DFT results

At the r2SCAN level, a Zn atom (with a share of the trapped electrons; neighbours O at 1.94, 2.03 and 2.03 Å; nearest metal Zn at 2.47 Å; 1.72 Å from the defect) at an O vacancy (charge 0; the missing O was bonded to 5 Zn; nearest metals Zn at 1.7 Å, Zn at 1.8 Å, Zn at 2.0 Å, Zn at 2.1 Å and Zn at 2.5 Å) in amorphous oxide of In and Zn in the atomic ratio 1:2 (remark: not checked against measurements; a learned potential made the glass; it may ionize in a larger cell; with the core hole its sign may differ) shows an initial-state Zn 1s binding-energy shift (relative to its element's mean in the defect-free film) of 0.66 eV and an initial-state Zn 1s binding-energy shift (relative to the same atom without the defect) of 0.38 eV.

According to r2SCAN, a Zn atom (bonded to 4 O; 2.10 Å from the defect) at an O vacancy (charge +2; the missing O was bonded to 2 In and 2 Zn; nearest metals Zn at 2.1 Å, In at 2.3 Å, In at 2.3 Å, Zn at 2.4 Å and Zn at 3.5 Å) in amorphous mixed oxide of indium, gallium and zinc in the atomic proportions 2:1:3 (remark: not checked against measurements; a learned potential made the glass; without the cell's charged background, about 0.2 eV higher per unit of positive charge; with the core hole its sign may differ) has an initial-state Zn 1s binding-energy shift (relative to its element's mean in the defect-free film) of 0.15 eV and an initial-state Zn 1s binding-energy shift (relative to the same atom without the defect) of 0.35 eV.